First-principles data

compound, symmetry, theory, volume per atom [Å^3/atom]
Zr2RuO6, P42/mnm, DFT (r2SCAN), 12
Gd2Zn2O5, R-3m, DFT (r2SCAN), 16
orthorhombic NbV₂O₆, Cmcm, r2SCAN+U, 14
rhombohedral Nb₃SbS₆, R-3m, r2SCAN+rVV10, 20